According to r²SCAN with HSE06 band edges + a polaron self-interaction correction, K on Al's site in InAl3As4 in P-43m (an ordered alloy) has a transition level above valence band (-1/-2) of 1.23 eV and a transition level below conduction band (-1/-2) of 0.92 eV.